First-principles data

Calculations on the reaction Al-O + NH3 → Al-NH2 + H-O of one molecule with one Al-O bond in Al2O3 (amorphous) (typical-bond average, N = 3) with PBE0-D3(BJ) on r²SCAN+rVV10 geometries (remark: the same calculation in r2SCAN+rVV10 missed its lab check on reaction energies; a learned potential made the glass; the search is unsure in glasses with a metal; at some sites the attacked bond doesn't fully break) yield a reaction energy (from the free gas and the empty glass, negative if favourable) of 1.81 eV.

With harmonic transition-state theory on r²SCAN+rVV10//rev-vdW-DF2, we obtain for Nb(CO)4* → Nb(CO)3* + CO* on Si-terminated NbSi2(10-12) (remark: the same calculation in rev-vdW-DF2 missed its lab check on barriers) a log10 of the backward rate constant in s⁻¹ (300 °C, per site at unit coverages) of 3.6.

Calculations on the reaction [C4H12NSi]* + Ru(EtCp)2 → EtCp* + [C4H12NSi]Ru(EtCp)* (Ru(EtCp)2 = bis(ethylcyclopentadienyl)ruthenium) at a full inhibitor layer of bis(dimethylamino)dimethylsilane (bound by SiMe2(NMe2)2 + H* → SiC4H12N* + C2H7N; 2.3 per nm²) on hydroxylated m-ZrO2(-111) slab carrying 4.5 bridging OH per nm² (in-plane cell area 1.33 nm², pressure of the gas 10 Pa) with transition-state theory on rev-vdW-DF2//r²SCAN+rVV10 (remark: not checked against measurements; from a constrained structure, not a true saddle; the reference layer relaxed to a lower form; with estimated vibrations) yield a Arrhenius activation energy of the reaction from the adsorbed state (250 °C) of 5.72 eV, a log10 of the rate constant of the reaction from the adsorbed state in s⁻¹ (250 °C) of -42.6 and a log10 of the reaction probability per collision (250 °C) of -56.9.

Calculations on aqueous [Fe(C2H8N2)2(H2O)2]³⁺ (octahedral, doublet, ligand bound by 4 amine N; ligand, in any protonation state: ethylenediamine) with B3LYP-D4/C-PCM with no outer waters yield a highest harmonic wavenumber of 3798 cm-1.

With HSE06 on r²SCAN geometries, we obtain for an O atom (bonded to 1 Ga and 3 Zn; 2.90 Å from the defect) at interstitial H (charge -1; as H on metal; nearest metals Zn at 1.7 Å, Zn at 2.0 Å, Zn at 2.2 Å, Zn at 3.0 Å and Ga at 3.2 Å) in a-GaZnO (Ga:Zn = 1:5) (remark: such values missed their lab check; a learned potential made the glass; usually not the lowest form at this charge) a quadrupole coupling C_Q of ¹⁷O of 2.23 MHz.

With HSE06 on r²SCAN geometries, we obtain for an O atom (bonded to 1 In, 1 Ga and 1 Zn; 1.78 Å from the defect) at interstitial H (charge -1; as a hydroxyl; nearest metals Zn at 2.4 Å, Ga at 2.7 Å, In at 2.8 Å, In at 2.9 Å and Zn at 3.3 Å) in a-InGaZnO4 (remark: such values missed their lab check; a learned potential made the glass; metals trap two of the electrons, and in HSE06 such forms are almost never as stable as charge +1; includes a lasting rearrangement of the glass) a quadrupole coupling C_Q of ¹⁷O of -3.80 MHz.

Calculations on a S_O center in ordered Hf0.5Zr0.5O2 (P2_1, #4) (ordered alloy, substitution at a 2a site surrounded by 2 zirconium, 1 hafnium and 1 oxygen atoms, on average 2.21 Å away) with HSE06 hybrid DFT yield a distance from the S atom to its nearest neighbour, Zr (charge -1) of 2.35 Å, a displacement of the S atom from the lattice site (charge -1) of 0.41 Å, a distance from the S atom to its nearest neighbour, Zr (charge -2) of 2.38 Å and a displacement of the S atom from the lattice site (charge -2) of 0.32 Å.

Calculations on SiGe (F-43m) with 6.25% of the Si atoms replaced by Al (1.5×10²¹ cm⁻³) (ordered alloy, periodically repeated neutral dopants, lattice constants fixed at the undoped r2SCAN values) with r2SCAN meta-GGA (remark: not checked against measurements) yield a mean linear lattice strain if the cell were freed of 0.211 %, a linear lattice strain per dopant density of 1.44 Å³ and a calculated change in the band gap from the dopants' lattice strain alone of 0.010 eV.

With rev-vdW-DF2, we obtain for the reaction cyclo[CH2CH2CH2CH2CH2CH2CH2CH]* → cyclo[CH2CH2CH2CH2CH2CH2CHCH]* + H* on Al-terminated θ-CuAl2(001) (remark: not checked against measurements) a reaction energy (each species adsorbed separately) of 0.20 eV.

Calculations on Pt5SiSb (P4/mmm, #123) (r2SCAN lattice parameters and atomic positions) with r2SCAN meta-GGA yield a product ρλ of resistivity and mean free path (constant mean free path, along a) of 20.7 ×10⁻¹⁶ Ω m², a product ρλ of resistivity and mean free path (constant mean free path, along c) of 11.7 ×10⁻¹⁶ Ω m² and a product ρλ of resistivity and mean free path (constant mean free path, from the conductivity's mean over directions) of 16.4 ×10⁻¹⁶ Ω m².

With LC-ωPBE-D3(BJ)/SMD//B3LYP-D4, we obtain for F⁻-induced Si–N bond scission in Si(NHSiH3)(NH2)2-NHSiH3 (a cluster representing silicon nitride) in water (extra explicit waters: 3, etchant: 1 M, mechanism: associative) (remark: this method missed its lab check; the change with temperature is unreliable; ωB97M-V's Si-N barriers are far below those from measured etch rates) a log10 of the Eyring rate per bond in s⁻¹ (80 °C, 1 mol/L of etchant) of -1.9.

Calculations on a near-interface oxygen vacancy at Al2O3/4H-SiC(0001) (4.8 Å into the amorphous Al2O3 from interface 1, the Si face, (0001), of 4H-SiC against Al2O3, at a site bonded to 4 Al, Fermi level at the VBM of 4H-SiC, against O2 molecules) with HSE06 hybrid DFT (remark: one site in one model; not checked against measurements) yield a formation energy (charge +1) of 5.18 eV and a formation energy (charge 0) of 6.61 eV.